Computed values

compound; space group; case; method; remark; result; experiment
Cu₃Al; I4/mmm, No. 139; -; r²SCAN+rVV10; -; electronic density of states near the Fermi level (within about 0.4 eV) 0.284 states/eV per atom; -
KScSe₂(112̄0) surface; R3̄m, No. 166; 7.9 Å film; hybrid DFT (HSE06); -; ionisation energy 5.14 eV; -
FeTaNbS₆; P1, No. 1; -; HSE06+D3; -; "Voigt–Reuss–Hill shear modulus 24.21 GPa; VRH Young's modulus 61.51 GPa; energy relative to the composition-weighted average of FeTa₂S₆ and FeNb₂S₆ in their Cm forms -0.214 meV/atom; Poisson's ratio νH in the Hill approximation 0.271"; -
Rh₂Pt₇(101̄0) surface; P3̄1m, No. 162; 8.2 Å film; hybrid DFT (HSE06); doubtful: it includes the strain energy of another functional's geometry; surface formation energy 2.11 J/m²; -
Ag2CdSiSeTe3; P1; -; DFT (r2SCAN); -; heat of formation -0.26 eV/atom; -
brookite titanium(IV) oxide; Pbca, No. 61; -; hybrid DFT (HSE06); -; calculated VBM–CBM gap 3.79 eV; band gap 3.1 eV (brookite)
TiNb₂CN₂; I4/mmm, No. 139; -; DFT (PBEsol); -; "electronic density of states near the Fermi level (within about 0.2 eV) 0.384 states/eV per atom; Voigt–Reuss–Hill shear modulus 165.5 GPa; VRH Young's modulus 418.5 GPa; C11 541.1 GPa; C12 293.0 GPa; C13 124.5 GPa"; -
Cu₂FeAlO₄(101̄0) surface; P3̄m1, No. 164; 7.3 Å film; DFT (r2SCAN); -; magnetization M 0.62 μB per atom; -
AgAlO2; P63/mmc; (10-10) surface, 10.0 Å film; DFT (r2SCAN); -; ionisation energy 5.37 eV; -
InGa₃As₂Sb₂; C2, No. 5; neutral vacancy on the indium sublattice, 32-atom cell; DFT (r2SCAN); -; "mean outward displacement of first-shell atoms from the defect site -0.304 Å; maximum atomic displacement in the host lattice 0.492 Å"; -
CaZnGa₃(100) surface; I4̄m2, No. 119; 4.2 Å film; r²SCAN+D4; -; surface formation energy 1.06 J/m²; -
Sr3AgIn; Cmcm; (001) surface, 5.6 Å film; DFT (PBEsol); -; calculated VBM–CBM gap 0.00 eV; -
BaSn2Te3; P-3m1; -; hybrid DFT (HSE06); -; conduction-band effective mass 0.19 m₀; -
Au₂AgPd₇Sn₂; Cm, No. 8; -; DFT (PBEsol); -; "mean bond length at the Ag site for 12-fold coordination 2.845 Å; mean bond length at the Pd site for 12-fold coordination 2.835 Å"; -
Hf₂CN₄(101̄1) surface; P3̄m1, No. 164; 14.2 Å film; rMS-RPBEl; -; ionisation energy 5.41 eV; -
Pd₄NiIn₅(110) surface; P4/mmm, No. 123; 6.8 Å film; r²SCAN+rVV10; -; electronic density of states near the Fermi level (within about 0.2 eV) 0.501 states/eV per atom; -